Task: estimate the LDA result for Si4C (space group R3m) (remark: doubtful: it includes the strain energy of another functional's geometry).
Answer: formation energy 0.27 eV per atom

Q: What does PBEsol give for neutral antisite Ru on the Sn sublattice in SnCoRu2 (space group Fm-3m) (32 atoms per supercell, pure elements as reference)?
A: The formation energy is 1.17 eV.

Task: estimate the WC result for ZnLi (space group Cmmm).
Answer: density of states within about 0.4 eV of the Fermi level 0.308 states/eV per atom

Task: estimate the r2SCAN result for the (110) surface plane of Co4Rh (space group I4/m) (4.0 Å thick) (remark: doubtful: it includes the strain energy of another functional's geometry).
Answer: surface energy 2.63 J/m²

Task: estimate the SCAN result for GeSi2N4 (space group P2_1/m).
Answer: calculated widest gap near the Fermi level 4.208 eV and calculated gap between filled and empty levels 4.208 eV

Task: estimate the PBE result for the (010) surface plane of ordered In0.5Ga0.5N (space group Pmc2_1) (17.5 Å thick) (remark: doubtful: it includes the strain energy of another functional's geometry).
Answer: surface energy 1.46 J/m²

Experiment gives RhFe (Pm-3m) a saturation moment per atom of 1.85 μB (CsCl-type, polycrystal, 52.0 at.% Rh; high-temperature ferromagnetic phase, extrapolated to 0 K, magnetization).
Q: What does optB88-vdW give for B2 RhFe (space group Pm-3m)?
A: The magnetic moment is 2.11 μB per atom.

Q: What does HSE06@PBE give for Zr2SrBaO6 (space group P4/mmm)?
A: The calculated band gap is 5.06 eV.